DFT results

At the MACE-MPA-0+D3(BJ) (machine-learned potential) level, SnSb2O6 [No. 146] shows a C11 of 61.35 GPa, a C12 of 61.02 GPa, a C13 of 2.01 GPa, a C33 of 124.6 GPa and a C44 of 22.46 GPa.